[RPBE//rev-vdW-DF2] SiH₃ on Mo(110) with 1.7 preadsorbed (CH₃)₃CN per nm², periodic surface cell of 1.75 square nanometres (remark: the same calculation in rev-vdW-DF2 missed its lab check on clean surfaces; an adsorbed state may be short-lived; the clean surface's cell may differ in width): shift in adsorption energy vs. the clean surface (positive if weaker) = -0.02 eV
[rev-vdW-DF2] Ru(dmbd)(CO)3 adsorbed on Ru(0001) precovered with 7.5 H per nm², 1.59 nm² cell, dmbd: 2,3-dimethylbutadiene (remark: this method missed its lab check on clean surfaces; a ligand is bound by another atom than usual; an adsorbed state may be short-lived): shift in adsorption energy vs. the clean surface (positive if weaker) = 0.27 eV